formula & system & theory & remark & result \\
\hline
Al(CH3)3* ⟶ Al(CH3)2* + CH3* on Al/Sc-terminated Al3Sc(111) with an Cl areal density of 8.6 atoms per nm² & slab area 1.16 × 10⁻¹⁴ cm² per cell & RPBE//rev-vdW-DF2 & this method puts whole depositions too far uphill; the layer rearranges into a higher form than its reference, and a lower one may exist & surface reaction energy ΔE, each adsorbate in its own cell -0.27 eV \\
decomposition of SiCl2N(C(CH3)(NCH(CH3)2))(CH(CH3)2)* into SiClN(C(CH3)(NCH(CH3)2))(CH(CH3)2)* and Cl* on the Ni/Si termination of NiSi(010) (b < a < c axis convention) & - & rev-vdW-DF2 & not checked against measurements & surface reaction energy ΔE, each adsorbate in its own cell -0.35 eV \\
the reaction CH2NH* → CHNH* + H* on Al-terminated D023-ZrAl3(110) & - & r²SCAN+rVV10//rev-vdW-DF2 & not checked against measurements & surface reaction energy ΔE, each adsorbate in its own cell 0.06 eV \\
the reaction SiF2I* → SiFI* + F* on Co/Si-terminated CoSi2(110) & - & optB88-vdW//rev-vdW-DF2 & not checked against measurements & surface reaction energy ΔE, each adsorbate in its own cell 0.54 eV \\
decomposition of NH3* into NH2* and H* over Rh(211) with MeCp preadsorbed at 1.7 × 10¹⁴ cm⁻² & slab area 1.78 × 10⁻¹⁴ cm² per cell & r²SCAN+rVV10//rev-vdW-DF2 & not checked against measurements; the layer has a lower arrangement that the search missed; the slab's lower magnetic state isn't used & surface reaction energy ΔE, each adsorbate in its own cell -0.64 eV \\
the reaction CH2C(O)O* → CHC(O)O* + H* on Pt(111) & - & optB88-vdW//rev-vdW-DF2 & not checked against measurements & surface reaction energy ΔE, each adsorbate in its own cell 0.04 eV \\
step HCHO* → CH2* + O* on hfac-precovered Ir(111) (1.9 hfac/nm²) & 1.61 nm² cell, hfac: hexafluoroacetylacetonate & rev-vdW-DF2 & not checked against measurements & surface reaction energy ΔE, each adsorbate in its own cell -0.06 eV \\
the reaction Hf(CH3O)(MeCp)2(CH3)* → Hf(cyclo[C(CH2)CHCHCHCH])(CH3O)(MeCp)(CH3)* + H* on Si-terminated HfSi(210) (axes b < c < a) & - & r²SCAN+rVV10//rev-vdW-DF2 & this method puts whole depositions too far uphill; an adsorbate's ring lies on the surface, and has nearly left its metal & surface reaction energy ΔE, each adsorbate in its own cell 0.10 eV \\
reaction Ru(Me-amd)(CO)* → Ru(CO)* + Me-amd* on Ru(10-15) precovered with 11.8 O per nm² & 1.35 nm² cell, Me-amd: N,N'-dimethylacetamidinate & optB88-vdW//rev-vdW-DF2 & this method puts whole depositions too far uphill; the layer rearranges into a higher form than its reference, and a lower one may exist; the search may have missed a lower arrangement of the layer & surface reaction energy ΔE, each adsorbate in its own cell -1.33 eV \\
β-Si3N4(0001) with 6.0 NH2 and 6.0 NH per nm² & reaction Ta-N-H* + Ti(NMe2)4 → Ta-N-Ti(NMe2)3* + HNMe2 (next cycle's ligand exchange; following N-H* + TaCl5 → N-TaCl4* + HCl and then N-TaCl4* + NH3 → N-TaCl3(NH2)* + HCl and then N-TaCl3(NH2)* + NH3 → N-TaCl2(NH2)2* + HCl and then N-TaCl2(NH2)2* + NH3 → N-TaCl(NH2)3* + HCl and then N-TaCl(NH2)3* + NH3 → N-Ta(NH2)4* + HCl; the grafted Ta is bonded to one NH of the surface), 1.50 nm² cell & r²SCAN+rVV10 & not checked against measurements; other bonds change too & E_rxn (non-interacting reactants to non-interacting products) -0.38 eV; reaction energy ΔE from non-interacting reactants to adsorbed products, desorption not included -1.14 eV; ΔE_des (gaseous product) 0.76 eV \\
Ge(111), with one Br on each top Ge atom & etch step (*Ge)2GeBr2 + HF(g) → (*Ge)GeBr2F + *GeH (HF breaking the Ge-Ge back bond; once the site has reacted with 1 Br2), 1.25 nm² cell & rev-vdW-DF2//r²SCAN+rVV10 & not checked against measurements; an adsorbed atom starts beneath the surface; includes the strain of a crowded layer & E_rxn at the lowest-energy site found, separated reactants → product -0.19 eV \\
hydrogenated amorphous silicon, with 10% H (modelled as H12Si108) & reaction Si-Si + H2S → Si-SH + H-Si of one molecule with one Si-Si bond, at one 2.39 Å bond picked for a low transition state, with the attacked Si bonded to 4 Si, and the leaving Si to 4 Si at angles of 94°, 120° and 124° to the bond & PBE0-D3(BJ) on r²SCAN+rVV10 geometries & the same calculation in r2SCAN+rVV10 missed its lab check on reaction energies; a learned potential made the glass; some cells of the glass have a lower form & E(product) − E(empty glass) − E(free molecule) -0.22 eV \\
bare Ta(110) & reaction AlCl3 → AlCl2* + Cl* (dissociative adsorption), 1.23 nm² cell & RPBE//r²SCAN+rVV10 & not checked against measurements & energy of reaction from isolated reactants to product, at the best site identified -2.24 eV \\
the reaction Ta(NH3)Cp2* → Ta(NH2)Cp2* + H* on N-terminated ε-TaN(10-11) & - & rev-vdW-DF2 & this method puts whole depositions too far uphill & surface reaction energy ΔE, each adsorbate in its own cell -1.17 eV \\
the reaction CHOH* → HCO* + H* on Al-terminated Ni2Al3(10-11) & - & r²SCAN+rVV10//rev-vdW-DF2 & not checked against measurements & surface reaction energy ΔE, each adsorbate in its own cell -1.72 eV \\
alpha-Al2O3(1-102) bearing 8.2 terminal F/nm² and 8.2 bridging F/nm² after fluorination & etch step *AlF + *O + HF(g) + H2O(g) → *AlF-F + *O-H + H2O(g), where F is shared with Al (HF splitting its H-F bond over AlF and O, with H2O as the proton's relay), at a site with one Al that starts bonded to O at 1.83, O at 1.85, O at 1.88, O at 1.94, O at 2.00 and F at 1.93 Å, 1.22 nm² cell & r²SCAN+rVV10 & not checked against measurements; other bonds change too; the surface is metastable, as it has a lower form & E_rxn (non-interacting products minus non-interacting reactants) 0.30 eV; reaction energy from separated reactants to separated products at the most favorable site found -0.70 eV \\
the reaction CH2CHCH* → CHCHCH* + H* on Al/Cu-terminated θ-CuAl2(101) & - & optB88-vdW//rev-vdW-DF2 & not checked against measurements; the surface itself rearranges & surface reaction energy ΔE, each adsorbate in its own cell 0.27 eV \\
Si(100)-(2×1), with one F on each dimer atom & etch step F(g) → F (on its neighbour Si), with the surface's Si-Si parted (the first reaction of F• near the Ge-Si back bond of (*Si)2(*SiF)GeF; Ge in place of the reacting Si atom), 1.18 nm² cell & HSE06-D3(BJ)//r²SCAN+rVV10 with a CCSD(T) cluster correction & not checked against measurements & ΔE from the separated reactants to the product -3.16 eV \\
the reaction Ni(Cp)* → Ni(cyclo[CCHCHCHCH])* + H* on Si-terminated NiSi2(111) precovered with 15.6 Ni per nm² & 1.15 nm² cell & RPBE//rev-vdW-DF2 & this method puts whole depositions too far uphill & surface reaction energy ΔE, each adsorbate in its own cell 1.12 eV \\
(100) surface of Si0.5Ge0.5 in the 2×1 reconstruction with one H at each end of every dimer & etch step (*Ge)(*GeH)(*Si)SiH + Cl2(g) → (*Ge)(*GeH)SiHCl + *SiCl (Cl2 breaking the Si-Si back bond), reactant geometry at Si: r(Si–H) = 1.49, r(Si–Si) = 2.36, r(Si–Ge) = 2.40 and 2.45 Å, scissile bond 2.36 Å, A_cell = 1.22 nm² & r²SCAN+rVV10 & not checked against measurements; one random arrangement of the alloy & reaction energy ΔEr (product relative to isolated reactants) -2.28 eV \\
amorphous In2O3 & reaction In-O + HCl → In-Cl + H-O of one molecule with one In-O bond, mean over 2 typical bonds & r²SCAN+rVV10 & this method missed its lab check on reaction energies; a learned potential made the glass; the search is unsure in glasses with a metal; at some sites it includes a lasting rearrangement of the glass & E(product) − E(empty glass) − E(free molecule) 1.15 eV \\
the reaction HCHO* → CH2* + O* on Mo(110) precovered with 6.2 I per nm² & 1.12 nm² cell & optB88-vdW//rev-vdW-DF2 & not checked against measurements & surface reaction energy ΔE, each adsorbate in its own cell -1.73 eV \\
elementary step CCCHCC* → CCHCC* + C* on RuAl(110) with mixed Al/Ru termination & - & optB88-vdW//rev-vdW-DF2 & not checked against measurements & surface reaction energy ΔE, each adsorbate in its own cell -0.21 eV \\
amorphous MgSiO3 & reaction Mg-O + HCl → Mg-Cl + H-O of one molecule with one Mg-O bond, lowest found in a search over such bonds & PBE0-D3(BJ) on r²SCAN+rVV10 geometries & the same calculation in r2SCAN+rVV10 missed its lab check on reaction energies; a learned potential made the glass; the search is unsure in glasses with a metal; the attacked bond doesn't fully break & E(product) − E(empty glass) − E(free molecule) -1.73 eV \\
glassy Zn2SiO4 & reaction Zn-O + HCl → Zn-Cl + H-O of one molecule with one Zn-O bond, a single bond of length 3.36 Å selected for low TS energy, target Zn bound to 3 O, departing O bound to 1 Si plus 2 Zn at 64°, 113° and 139° from the bond & r²SCAN+rVV10 & this method missed its lab check on reaction energies; a learned potential made the glass; other bonds change too; the search is unsure in glasses with a metal; the molecule falls apart with no barrier; the attacked bond doesn't fully break; counted from a lower form of the glass & E(product) − E(empty glass) − E(free molecule) -2.02 eV \\
monoclinic ZrO2(-111) hydroxylated to 4.5 bridging OH/nm² & reaction O-H* + AlMe2(OiPr) → O-AlMe(OiPr)* + CH4 (first ligand exchange), simulation box cross-sectional area: 1.33 nm2 & r²SCAN+rVV10 & not checked against measurements & E_rxn (non-interacting reactants to non-interacting products) -4.06 eV; reaction energy from separated reactants to separated products at the most favorable site found -4.13 eV; reaction energy ΔE from non-interacting reactants to adsorbed products, desorption not included -4.19 eV; ΔE_des (gaseous product) 0.13 eV \\
amorphous Hf2Si2O5N2 & reaction Hf-O + HCl → Hf-Cl + H-O of one molecule with one Hf-O bond, at one 2.04 Å bond picked for a low transition state, with the attacked Hf bonded to 2 N and 3 O, and the leaving O to 3 Hf at angles of 100° and 143° to the bond & rev-vdW-DF2 on r²SCAN+rVV10 geometries & the same calculation in r2SCAN+rVV10 missed its lab check on reaction energies; a learned potential made the glass; the search is unsure in glasses with a metal; the molecule splits at another bond first; the attacked bond doesn't fully break & E(product) − E(empty glass) − E(free molecule) -1.02 eV \\
reaction Al(dmap)Cl* → AlCl* + dmap* on Al/Cu-terminated η2-CuAl(001) (axes b < c < a) & dmap: 1-dimethylamino-2-propoxide & rev-vdW-DF2 & this method puts whole depositions too far uphill & surface reaction energy ΔE, each adsorbate in its own cell 0.53 eV \\
reaction H2* → 2 H* on Si-terminated PtSi(011) (axes b < a < c) precovered with 5.1 H per nm² & slab area 1.58 × 10⁻¹⁴ cm² per cell & r²SCAN+rVV10//rev-vdW-DF2 & not checked against measurements & surface reaction energy ΔE, each adsorbate in its own cell 0.05 eV \\
adsorbate-free Si(001)-(2×1) strained biaxially by −3.0% in the surface plane & reaction 2 As (top layer) → As2(g) + a dimer vacancy (desorption of a group V dimer) at the two atoms of one dimer (bare As and bare As), slab model with a 2.22 nm² lateral cell & r²SCAN+rVV10 & not checked against measurements & reaction energy to the separated products 4.67 eV \\
reaction ZrF3* → ZrF2* + F* on Si-terminated ZrSi2(021) (axes c < a < b) & - & r²SCAN+rVV10//rev-vdW-DF2 & this method puts whole depositions too far uphill & surface reaction energy ΔE, each adsorbate in its own cell 0.25 eV \\
α-cristobalite SiO2(101) with 4.9 NH2 per 100 Å² & etch step (*O)3SiF + HCl(g) → (*O)2SiClF + *OH (HCl breaking the Si-O back bond), simulation box with 1.63 nm² in-plane area & r²SCAN+rVV10 & not checked against measurements; the surface is metastable, as it has a lower form & reaction energy ΔEr (product relative to isolated reactants) 0.63 eV; ΔEr for the best of the sites examined (separated reactants to product) 0.07 eV \\